With DFT (LDA), we obtain for Sc6BCSn2 (Fm-3m) a polycrystalline transverse sound velocity of 4.185 km/s and a Debye characteristic temperature from elastic data of 522.9 K.

Calculations on AgAuCoIn$_{2}$ (No. 156) with DFT-PBEsol yield a polycrystalline transverse sound velocity of 1.716 km/s and a Debye characteristic temperature from elastic data of 217.2 K.

Calculations on Cd3HgSeS2Te (Cm) with PET-MAD-S 1.6 (machine-learned potential) yield a polycrystalline transverse sound velocity of 1.553 km/s and a Debye characteristic temperature from elastic data of 170.3 K.

Calculations on Ag$_{3}$NbSe$_{2}$Te$_{2}$ (No. 35) with DFT-r2SCAN yield a polycrystalline transverse sound velocity of 1.406 km/s and a Debye characteristic temperature from elastic data of 148.2 K.

Calculations on Be$_{2}$STe$_{3}$Zn$_{2}$ (No. 25) with DFT-PBEsol yield a polycrystalline transverse sound velocity of 2.520 km/s and a Debye characteristic temperature from elastic data of 295.0 K.

Calculations on Ti6Zn4AlCd (C2/m) with DFT-r2SCAN (remark: doubtful) yield a polycrystalline transverse sound velocity of 3.284 km/s and a Debye characteristic temperature from elastic data of 430.8 K.

With PET-MAD-S 1.6 (machine-learned potential), we obtain for Cu₂InBTe₂Se₂ (P1, No. 1) a polycrystalline transverse sound velocity of 2.193 km/s and a Debye characteristic temperature from elastic data of 256.2 K.

Calculations on Na3LiSr2Se4 (Cm) with PET-MAD-S 1.6 (machine-learned potential) yield a polycrystalline transverse sound velocity of 2.361 km/s and a Debye characteristic temperature from elastic data of 260.9 K.

With DFT-HSE06, we obtain for Ba$_{2}$OS$_{3}$Sn (No. 71) a polycrystalline transverse sound velocity of 2.511 km/s and a Debye characteristic temperature from elastic data of 288.3 K.

Calculations on ordered Na$_{2}$Se$_{0.75}$S$_{0.25}$ (No. 221) with PET-MAD-S 1.6+D3(BJ) (machine-learned potential) yield a polycrystalline transverse sound velocity of 2.576 km/s and a Debye characteristic temperature from elastic data of 293.2 K.

With DFT-r2SCAN, we obtain for CoPt3Ni4 (P4/mmm) a polycrystalline transverse sound velocity of 2.483 km/s and a Debye characteristic temperature from elastic data of 356.7 K.

With GFN1-xTB (tight binding), we obtain for AsIn$_{3}$P$_{2}$ (No. 21) a polycrystalline transverse sound velocity of 2.076 km/s and a Debye characteristic temperature from elastic data of 231.5 K.

With MACE-MPA-0 (machine-learned potential), we obtain for AuCo$_{3}$FeTi (No. 160) a polycrystalline transverse sound velocity of 2.706 km/s and a Debye characteristic temperature from elastic data of 385.2 K.

Calculations on AsCa$_{2}$N$_{8}$P$_{3}$ (No. 1) with DFT-PBEsol yield a polycrystalline transverse sound velocity of 3.966 km/s and a Debye characteristic temperature from elastic data of 571.7 K.

With HSEsol, we obtain for AlCdN$_{3}$Si (No. 4) a polycrystalline transverse sound velocity of 4.628 km/s and a Debye characteristic temperature from elastic data of 687.6 K.

With HISS+SOC, we obtain for Al2S2Se (Cc) a polycrystalline transverse sound velocity of 2.902 km/s and a Debye characteristic temperature from elastic data of 334.9 K.